Calculated properties

Within r2SCAN, YCoBC (space group P4/nmm) is found to have an ω_max(Γ) without LO-TO splitting of 1072 cm^-1, a minimum optical vibrational frequency of 119 cm^-1 and an in-phase vibration frequency of Y and its periodic replicas of 165.7 cm^-1.